{"formula": "monoclinic YNbO4", "sg": "P2_1, No. 4", "case": "(100) slab, 15.6 Å thin film", "xc": "PBE", "ionization energy [eV]": 6.78}
{"formula": "monoclinic ordered Sn0.5Ge0.5Te", "sg": "Cm, No. 8", "case": "(010) slab, 8.6 Å thin film", "xc": "HSE06", "ionization energy [eV]": 4.70}
{"formula": "trigonal ordered In0.5Al0.5As0.5Sb0.5", "sg": "P3m1, No. 156", "case": "(11-20) slab, 8.6 Å thin film", "xc": "HSEsol", "ionization energy [eV]": 5.47}
{"formula": "trigonal GaAl2PAs2", "sg": "P3m1, No. 156", "case": "(11-20) slab, 5.9 Å thin film", "xc": "PBE", "ionization energy [eV]": 5.29}
{"formula": "1T-SnS2", "case": "two-dimensional (2D) nanosheet, 1-layer-thick film", "xc": "LDA", "ionization energy [eV]": 6.92, "measured": "SnS2 (P-3m1): ionisation energy 6.44 eV (single crystal, 300 K, slight surface contamination, possible band bending, XPS)"}
{"formula": "CdZnSSe", "sg": "P3m1", "case": "(11-20) surface, 8.0 Å film", "xc": "PBEsol", "ionization energy [eV]": 5.89}
{"formula": "tetragonal BSbO4", "sg": "I4_1/amd, No. 141", "case": "(110) slab, 6.7 Å thin film", "xc": "HSE06@PBE", "ionization energy [eV]": 9.44}
{"formula": "orthorhombic TiCrO4", "sg": "Pmn2_1, No. 31", "case": "(100) slab, 8.7 Å thin film", "xc": "PBEsol", "ionization energy [eV]": 5.33}
{"formula": "rhombohedral Hg2PBr", "sg": "R3m, No. 160", "case": "(11-20) slab, 4.3 Å thin film", "xc": "PW91", "ionization energy [eV]": 5.88}
{"formula": "H2MnO2", "case": "neutral O-site vacancy in a sheet, 35-site supercell", "xc": "r2SCAN+rVV10", "remark": "not the ground state; doubtful", "ionization energy [eV]": 2.25}
{"formula": "In3GaP2As2", "sg": "Cm", "case": "(010) surface, 4.2 Å film", "xc": "HSE06@PBE", "ionization energy [eV]": 5.64}
{"formula": "tetragonal YPaO4", "sg": "I4_1/amd, No. 141", "case": "(110) slab, 5.7 Å thin film", "xc": "PBEsol", "ionization energy [eV]": 4.64}
{"formula": "tetragonal AlPO4", "sg": "I-4, No. 82", "case": "(100) slab, 5.1 Å thin film", "xc": "PBEsol", "ionization energy [eV]": 8.43}
{"formula": "trigonal In3As2Sb", "sg": "P3m1, No. 156", "case": "(11-20) slab, 8.8 Å thin film", "xc": "PBEsol", "ionization energy [eV]": 4.79}
{"formula": "ZrSeTe", "sg": "P3m1", "case": "sheet, 1 layer", "xc": "r2SCAN+D3(BJ)", "ionization energy [eV]": 5.03}
{"formula": "CsNa2BO3", "sg": "Pmmn", "case": "(100) surface, 14.7 Å film", "xc": "PBE+D3(BJ)", "ionization energy [eV]": 4.09}